Calculated properties

Calculations on tetragonal CaAl2Te4 in P4/nbm, tetragonal ((001) plane strained biaxially by -0.5%) with PBEsol (remark: without LO-TO splitting) yield a highest-frequency Γ mode without LO–TO splitting of 363 1/cm.
With PBEsol, we obtain for trigonal Cd5SnS5Te in P3m1, trigonal an enthalpy of formation of -0.4 eV atom⁻¹.
Calculations on LaZnGa in P63/mmc with HSEsol yield a lowest zone-centre optic mode frequency (negative when imaginary) of -131.9 1/cm.
Calculations on cubic ScZrMo4 in F-43m, cubic with PET-MAD-S 1.6 (machine-learned potential) yield a lowest zone-centre optic mode frequency (negative when imaginary) of 154.3 1/cm.